DFT results

We ran PET-OMat-S (machine-learned potential) on rhombohedral Mg2Cd2HgTe5 in R3m, no. 160 and found that its average volume per atom is 35.7 A^3/atom.
When monoclinic MgBe2Se3 in Cc, no. 9 is calculated with optB86b-vdW, the average volume per atom is 20.0 A^3/atom.